rhombohedral Sn₂Si₃ (space group R3̄m, no. 166) by PBEsol => ρ 4.190 g cm⁻³, mean NN distance 2.506 angstrom, unit-cell parameter a 4.160 angstrom, length of lattice vector c 51.04 angstrom, average nearest-neighbor distance at the 4-coordinate Sn site 2.575 angstrom